Simulation summary

Calculations on CaIr3B2 (space group P6/mmm) with r2SCAN yield an interband ε2 (0.5 eV) of 13, an interband ε2 (0.75 eV) of 20, an interband ε2 (1 eV) of 32, an interband ε2 (1.25 eV) of 15, an interband ε2 (1.5 eV) of 11 and an interband ε2 (2 eV) of 13.